First-principles data

| Compound | Space group | System | Method | ω at 50% κ_ph accumulation [cm-1] | ω at 90% κ_ph accumulation [cm-1] |
|---|---|---|---|---|---|
| Fe1 Ni1 Sb2 Zr2 | I-42d, tetragonal | T = 300 K | r²SCAN | 93 | 167 |